Within HSE06, Si_2O≡Si dangling bond near the Si(001)/HfO₂ interface (0.4 Å into the Si from interface 1, the upper (001) face of Si against HfO2, total charge 0, reaction: Si-H + H′2 → Si-H′ + HH′) (remark: one path at one site in one model; this method missed its lab check) is found to have an Ea (forward) of 2.06 eV. a near-interface Zr-O bond in monoclinic ZrO₂(001) on a-SiO₂ (0.3 Å into the monoclinic ZrO2 from interface 1, total charge 0, reaction: Zr-O + H2 → Zr-H + H-O) was studied in r2SCAN (remark: one path at one site in one model; not checked against measurements), where its Ea (forward) equals 1.67 eV, its reverse activation energy equals 0.52 eV and its energy change of the reaction (products minus reactants) equals 1.14 eV. a Ge dangling bond back-bonded to three Ge atoms near the GeO₂/Ge(001) interface (0.9 Å into the Ge from interface 1, total charge 0, reaction: among the atoms of Ge• + NH3, a step that breaks Ge-Ge and N-H and forms Ge-H and Ge-N) was studied in r2SCAN (remark: one path at one site in one model; a more direct path may be much lower; may include a change elsewhere in the stack; more than one step, with one saddle converged; not checked against measurements), where its Ea (forward) equals 2.34 eV. a missing O atom near the interface of noncrystalline SiO₂ with the β-Ga₂O₃(2̄01) surface (6.1 Å into the β-Ga2O3 from interface 1, total charge 0, reaction: the O vacancy + H2 → 2 H on its cations) was studied in RPBE (remark: one path at one site in one model; the H2 is bound to the site; the start is hardly a minimum; not checked against measurements), where its Ea (forward) equals 0.05 eV and its energy change of the reaction (products minus reactants) equals -1.12 eV. a regular O atom near the interface of nitrided SiO2 on the polar faces of 4H-SiC (1.5 Å into the amorphous SiO2 from interface 2, the C face, (000-1), of 4H-SiC against nitrided SiO2, total charge +1, reaction: H in a bond of the channel → H on the interface's O) was studied in HSE06 (remark: one path at one site in one model; not checked against measurements), where its Ea (forward) equals 0.52 eV, its reverse activation energy equals 1.65 eV and its energy change of the reaction (products minus reactants) equals -1.13 eV. a V_O centre in the near-interface region of Al₂O₃ on cation-terminated In₀.₅Ga₀.₅As(001) (5.8 Å into the amorphous Al2O3 from interface 1, the upper cation-terminated (001) face of In0.5Ga0.5As against Al2O3, total charge 0, reaction: the O vacancy + H2 → 2 H on its cations) was studied in HSE06 (remark: one path at one site in one model; not checked against measurements), where its Ea (forward) equals 0.10 eV, its reverse activation energy equals 1.97 eV and its energy change of the reaction (products minus reactants) equals -1.87 eV. near-interfacial V_O in Si₀.₇₅Ge₀.₂₅(001)/SiO₂/HfO₂ (Si₀.₇₅Ge₀.₂₅ pseudomorphic to Si) (0.7 Å into the amorphous SiO2 from interface 1, the upper (001) face of Si0.75Ge0.25 against SiO2, total charge 0, reaction: Si-Si + H2O → Si-OH + H-Si) was studied in r2SCAN+rVV10 (remark: one path at one site in one model; not checked against measurements), where its Ea (forward) equals 0.68 eV, its reverse activation energy equals 2.14 eV and its energy change of the reaction (products minus reactants) equals -1.46 eV. a near-interface N dangling bond back-bonded to three Ga for SiO₂ on polar GaN faces (0.9 Å into the GaN from interface 2, the N face, (000-1), of GaN against SiO2, total charge 0, reaction: N-H → bare N + H on a nearby anion) was studied in r2SCAN (remark: one path at one site in one model; not checked against measurements), where its Ea (forward) equals 1.09 eV.